Computed values

Within DFT (r2SCAN), orthorhombic intermetallic Nb2V4InSn in Pmmn is found to have a volumetric mass density of 7.67 g/cm3, a decomposition energy ΔEd (compound minus competing phases) of 13 meV per atom, an E_coh of 4.80 eV/atom and a DOS at the Fermi level of 0.71 per eV per atom.

Within DFT (r2SCAN), orthorhombic BaZnPtTe3 (barium zinc platinum telluride) in Pmn2_1 is found to have a volumetric mass density of 7.08 g/cm3, a decomposition energy ΔEd (compound minus competing phases) of 118 meV per atom and an E_coh of 3.60 eV/atom.

tetragonal intermetallic Co2TiGa in I4/mmm was studied in DFT (r2SCAN), where its volumetric mass density equals 7.95 g/cm3, its decomposition energy ΔEd (compound minus competing phases) equals -77 meV per atom, its E_coh equals 4.75 eV/atom and its DOS at the Fermi level equals 0.26 per eV per atom.

rhombohedral intermetallic MgMn3Ni3Rh in R-3m was studied in DFT (r2SCAN), where its volumetric mass density equals 7.46 g/cm3, its decomposition energy ΔEd (compound minus competing phases) equals 28 meV per atom, its E_coh equals 4.16 eV/atom and its DOS at the Fermi level equals 0.19 per eV per atom.

La2SiO4 in P21 was studied in DFT (r2SCAN), where its volumetric mass density equals 5.29 g/cm3, its decomposition energy ΔEd (compound minus competing phases) equals 66 meV per atom and its E_coh equals 6.74 eV/atom.

Within r2SCAN+U, triclinic Fe3GaO6 (iron gallium oxide) in P-1 is found to have a volumetric mass density of 5.03 g/cm3 and a decomposition energy ΔEd (compound minus competing phases) of 29 meV per atom.

Within r2SCAN+rVV10, Ga3S7 in R-3m is found to have a volumetric mass density of 3.85 g/cm3, a decomposition energy ΔEd (compound minus competing phases) of 286 meV per atom, an E_coh of 3.39 eV/atom and a DOS at the Fermi level of 0.24 per eV per atom.

Within r2SCAN+U, CuMn3O4 in C2/m is found to have a volumetric mass density of 4.84 g/cm3 and a decomposition energy ΔEd (compound minus competing phases) of 102 meV per atom.

Within DFT (r2SCAN), monoclinic Li4CrSi5N10 in Cm is found to have a volumetric mass density of 3.05 g/cm3, a decomposition energy ΔEd (compound minus competing phases) of 90 meV per atom and an E_coh of 5.13 eV/atom.

orthorhombic Fe2ZrS7 (iron zirconium sulfide) in Pmn2_1 was studied in r2SCAN+rVV10, where its volumetric mass density equals 4.30 g/cm3, its decomposition energy ΔEd (compound minus competing phases) equals 44 meV per atom and its E_coh equals 4.61 eV/atom.

Within DFT (r2SCAN), ScGaO in P21/c is found to have a volumetric mass density of 5.08 g/cm3, a decomposition energy ΔEd (compound minus competing phases) of 98 meV per atom, an E_coh of 5.51 eV/atom and a DOS at the Fermi level of 0.15 per eV per atom.

Within r2SCAN+rVV10, AlRhS3 in R-3 is found to have a volumetric mass density of 4.38 g/cm3 and an E_coh of 4.61 eV/atom.